First-principles data

A sheet of MgI2 [R-3m] (2 layers) was studied in HISS, where its effective mass of electrons equals 0.37 m0.
Within HSE03, Ru1 Sc2 Zn4 [P4/nmm] is found to have a density of states within about 0.4 eV of the Fermi energy of 0.197 states/eV per atom.
The (110) surface of BaAu2InSn [P4/nmm] (4.9 Å film) was studied in r2SCAN+SOC, where its work function equals 3.43 eV.
Within MS0, a neutral barium interstitial in Ba1 Ga1 [R3̄m] (28-atom supercell, Ba-rich conditions) (remark: doubtful: it includes the strain energy of another functional's geometry) is found to have a formation energy E_f of 1.61 eV.
Sulfur at the selenium position in Ag1 Nb1 O7 Se2 [Cmcm] (on 1 of 8 sublattice sites) was studied in r2SCAN+D3(BJ), where its ΔE_sub equals -0.98 eV.
Within r2SCAN, a neutral titanium interstitial in F7 K1 Ti2 [Cmmm] (periodic cell with 30 atoms) (remark: doubtful) is found to have a total magnetization of the cell of 10 μ_B.
Within TM, NbVAu [Cmmm] is found to have a volume per atom of 16.0 Å3/atom.
Within PBEsol, silver at the titanium position in Ti₃Al (trititanium aluminide) [P6₃/mmc] (on 1 of 18 sublattice sites) is found to have a ΔE_sub of 0.73 eV.
Mercury at the boron position in Mg₃BN₃ (magnesium boron nitride) [P4/mmm] (on 1 of 8 sublattice sites) was studied in r2SCAN, where its calculated energy gap between occupied and unoccupied states equals 0.000 eV.
Within r2SCAN, rhenium at the indium position in indium vanadate-V (on 1 of 4 sublattice sites) is found to have a total magnetization of the cell of 4 μ_B.
Molybdenum at the niobium position (site 1 of 2) in N8 Nb3 Ti5 [P1̄] (on 1 of 6 sublattice sites) was studied in AM05, where its density of states within about 0.4 eV of the Fermi energy equals 0.431 states/eV per atom.
A neutral magnesium interstitial in Au1 Ir2 La3 Mg3 [P31m] (periodic cell with 27 atoms) was studied in PBEsol, where its density of states within about 0.4 eV of the Fermi energy equals 0.633 states/eV per atom.
Within PBEsol, Sr2HfZrO6 [Fm-3m] is found to have an ε∞ (isotropic average) of 4.536, a polarization-averaged long-wavelength refractive index of 2.130 and an extraordinary minus ordinary refractive index of 0.000.
Within HISS, the Al1 Ga1 N1 P1 (110) surface [Pmc2₁] (6.1 Å thin film) is found to have an E_vac − E_CBM of 2.81 eV.
the Ag2 Al1 La8 (110) surface [C2/m] (9.8 Å thin film) was studied in HISS, where its calculated Eg equals 0.00 eV.
Within HSE06, Ac2 Mn1 O2 Se2 [P1̄] is found to have a cell parameter a of 4.097 Å, a length of lattice vector b of 6.254 Å and a lattice constant c of 6.962 Å.
Within BEEF-vdW, cadmium at the copper position (next to 8 In and 2 Ni) in Ag1 Cu2 In8 Ni1 [C222] (on 1 of 6 sublattice sites) (remark: doubtful: it includes the strain energy of another functional's geometry) is found to have a ΔE_sub of 0.46 eV.
Within r2SCAN, a neutral Al vacancy in TiFe2Al [Fm-3m] (32-atom cell, from the pure elements) (remark: doubtful: it includes the strain energy of another functional's geometry) is found to have a formation energy E_f of 3.58 eV.
Within PBEsol, the Cu1 Ni1 O2 (100) surface [C2/m] (7.2 Å thin film) is found to have a density of states within about 0.2 eV of the Fermi energy of 0.368 states/eV per atom, a near-EF spin polarization of 31.96 % and a maximum site-projected spin moment of 1.164 μ_B.
Hf3 N8 Ti5 [R3̄m] was studied in PET-OMat-S (machine-learned potential), where its stiffness matrix element C44 equals 171.5 GPa and its Poisson's ratio (Hill) equals 0.255.
A neutral vacancy on the iridium sublattice in Al1 Ir1 Mo5 Ru1 [Pmm2] (periodic cell with 32 atoms) was studied in HSE06, where its density of states within about 0.4 eV of the Fermi energy equals 0.553 states/eV per atom.
Ge substituting for As in Zn3AsCl3 [Pm] (1 in 4) was studied in LDA (remark: doubtful), where its total magnetization of the cell equals 0.328 μ_B and its maximum site-projected spin moment equals 0.112 μ_B.
A neutral interstitial oxygen atom in Ca1 F6 In1 V1 [P312] (periodic cell with 27 atoms) was studied in PBEsol, where its largest displacement magnitude among host-lattice atoms equals 2.575 Å.
Within vdW-DF3-opt2, Sr2AuN [R3m] (remark: doubtful: it includes the strain energy of another functional's geometry) is found to have a ΔHf of -0.77 eV atom⁻¹.